DFT results

compound & case & functional & remark & interfacial OH formation energy relative to the stoichiometric interface, with O$_2$ and H$_2$ at 0 K and no corrections [eV per OH added] \\
\hline
TiN/o-HfO$_2$/TiN stack in short circuit ((001)-oriented Pca2_1 film, Ti-terminated (111) electrodes) & 8 cation planes thick, rock-salt TiN strained to fit the film, abrupt single-domain model, polarization counted from cubic fluorite, with 1/2 O added and 1/2 H added for each outermost cation at its top interface, polarized away from the top interface & PBEsol on r²SCAN+rVV10 geometries & not checked against measurements; includes any change in the interface's reconstruction & -5.67 \\
shorted metal-ferroelectric-metal structure of Pca2_1 HfO$_2$(001) with W(110) as top and bottom electrodes & 8 cation planes thick, bcc W strained to fit the film, abrupt single-domain model, polarization counted from cubic fluorite, with 1/2 O added and 1/2 H added for each outermost cation at its top interface, polarized toward the top interface & LDA on r²SCAN+rVV10 geometries & not checked against measurements; includes any change in the interface's reconstruction & -4.99 \\
TaN/o-Hf$_{0.5}$Zr$_{0.5}$O$_2$/TaN stack in short circuit ((001)-oriented Pca2_1 film, Ta-terminated (111) electrodes) & 8 cation planes thick, ordered alloy, rock-salt TaN strained to fit the film, abrupt single-domain model, polarization counted from cubic fluorite, with 1/2 O added and 1/2 H added for each outermost cation at its top interface, polarized away from the top interface & r²SCAN+rVV10 & not checked against measurements; an electrode reconstructed; an electrode reconstructed in the reference capacitor; includes any change in the interface's reconstruction & -5.62 \\
a shorted capacitor of polar (Pca21) ZrO2 (111) between Ru(0001) electrodes & 6 cation planes thick, hcp Ru strained to fit the film, abrupt single-domain model, polarization counted from cubic fluorite, with 1/2 O added and 1/2 H added for each outermost cation at its top interface, polarized away from the top interface & r²SCAN+rVV10 & not checked against measurements; includes any change in the interface's reconstruction & -2.79 \\